Calculated properties

Ga2MnWO8 (Cmmm), (010) surface, 10.0 Å film by DFT (PBEsol) => calculated bandgap energy 0.43 eV
orthorhombic AgCNS (#58), Ag-site Ti (Ti_Ag), substituted fraction x = 1/8 by DFT (PBEsol) => maximum site-projected spin moment 1.121 μ_B
RhCu2Zn5 intermetallic (#12), neutral Zn on the Rh site (Zn_Rh), 32-site supercell, all Δμ = 0 relative to the elemental phases by PET-OMAD-S (machine-learned potential) => E_f 1.44 eV
MoRu10Co intermetallic (#148), Co-site Ir (Ir_Co), substituted fraction x = 1/4 by AM05 (remark: doubtful: it includes the strain energy of another functional's geometry) => substitution energy E_sub -0.48 eV
Nb2VMo intermetallic (#225), (110) slab, slab thickness = 4.5 Å by GAM => work function φ 4.29 eV
Hf2CrB6 (hafnium chromium boride) (#162), Hf-site Ti (Ti_Hf), substituted fraction x = 1/6 by DFT (r2SCAN) => D(E) averaged from about 0.4 eV below to about 0.4 eV above EF 0.203 states/eV per atom, spin polarization near the Fermi level 54.20 %, M_tot per cell 6.577 μ_B, maximum site-projected spin moment 2.352 μ_B
Ca4YSe5 (calcium yttrium selenide) (#139), (100) slab, slab thickness = 8.2 Å by PET-MAD-S 1.6 (machine-learned potential) => surface energy 0.88 J/m2
MgAuZn2 intermetallic (#139), (100) slab, slab thickness = 6.0 Å by DFT (r2SCAN) => mean nearest-neighbor separation 2.735 angstrom, separation of the film's two opposite outermost atomic planes 4.498 angstrom, minimum atomic pair distance r_min 2.700 angstrom
Y3FeAl3Sn2 intermetallic (#189), (10-10) slab, slab thickness = 12.4 Å by hybrid DFT (HSE06) (remark: doubtful: it includes the strain energy of another functional's geometry) => surface energy 1.16 J/m2
In2GeSTe2 (#107), S-site Br (Br_S), substituted fraction x = 1/5 by rMS-RPBEl => D(E) averaged from about 0.4 eV below to about 0.4 eV above EF 0.388 states/eV per atom
FrInO2 (francium indium oxide) (#122), (110) slab, slab thickness = 6.7 Å by r2SCAN+rVV10 => conduction band minimum below the vacuum level 2.98 eV
SrCo4O8 (strontium cobalt oxide) (#166), neutral vacant Co site (Va_Co) (site 2 of 2), supercell size: 26 atoms by AM05 => D(E) averaged from about 0.4 eV below to about 0.4 eV above EF 0.755 states/eV per atom, spin polarization near the Fermi level -50.52 %, M_tot per cell 6.965 μ_B, maximum site-projected spin moment 0.799 μ_B
ordered Ta2.5Nb1.5CN (#156), neutral vacant C site (Va_C) (site 2 of 2), supercell size: 48 atoms by DFT (r2SCAN) => mean radial shift ⟨Δr⟩ of the defect's first neighbours (negative if inward) 0.025 angstrom, maximum displacement of a host atom from its unrelaxed position 0.030 angstrom
Ta2TiSiC4 (11-20) (#156), slab thickness = 4.9 Å by DFT (r2SCAN) => mean nearest-neighbor separation 1.937 angstrom, separation of the film's two opposite outermost atomic planes 3.466 angstrom, minimum atomic pair distance r_min 1.813 angstrom
Nb8As3P5 (Amm2), neutral Nb vacancy (site 6 of 6), 32-atom cell by DFT (r2SCAN) => mean radial shift ⟨Δr⟩ of the defect's first neighbours (negative if inward) -0.015 angstrom, maximum displacement of a host atom from its unrelaxed position 0.088 angstrom
Al5P3As2 (C2), neutral P vacancy (site 1 of 2), 30-atom cell by evGW0@r2SCAN (remark: doubtful) => calculated maximum bandgap in the neighbourhood of the Fermi energy 0.996 eV